Simulation summary

Mg4Co3IrSn4 in I-42m was studied in vdW-DF-cx+SOC (remark: doubtful: it includes the strain energy of another functional's geometry), where its mixing energy relative to MgCoSn and MgIrSn in the P4/nmm structure equals 1.508 meV atom⁻¹.